DFT results

| Formula | Space group | Case | Functional | Remark | Result |
|---|---|---|---|---|---|
| PbGe | F-43m | - | PBE | - | volume 33.4 Å³ per atom |
| Ge4 Se5 Sn1 | R3m, #160 | - | PET-OMat-S (machine-learned potential) | - | volume 24.8 Å³ per atom |
| Cs2 Ge1 I6 Sn1 | P4/m, #83 | -2% uniaxial strain along [100] | PET-OMAD-S (machine-learned potential) | - | energy relative to the unstrained cell 0.901 meV/atom; uniaxial stress, positive in tension -0.324 GPa |
| Zr2AgC | P63/mmc | - | LDA | doubtful: it includes the strain energy of another functional's geometry | formation energy -0.48 eV per atom |